First-principles data

| formula | symmetry | method | formation energy [eV per atom] |
|---|---|---|---|
| rhombohedral Ir3Co4 | R-3m, rhombohedral | SevenNet-l3i5 (machine-learned potential) | 0.0 |
| L1₂-ordered Pt3Ag | - | r²SCAN+SOC | 0.0 |